Computed values

| compound | space group | system | theory | result |
|---|---|---|---|---|
| ZnCd₃Ge₂Pb₂As₈ | C2, monoclinic | - | PET-MAD-S 1.6 (machine-learned potential) | E_form -0.10 eV/atom |
| Al₂InTlPo₄ | I422, tetragonal | - | vdW-DF-cx | compression modulus 27 GPa |
| Cd4Zn2STe5 | P1 | Al substituting for Zn (site 1 of 2), 1 in 6 | r2SCAN meta-GGA | substitution energy 1.05 eV |
| WNbTa₂C₂ (112̄0) surface | P3m1, trigonal | 4.6 Å film | r2SCAN meta-GGA | density of states within about 0.2 eV of the Fermi energy 0.714 states/eV per atom |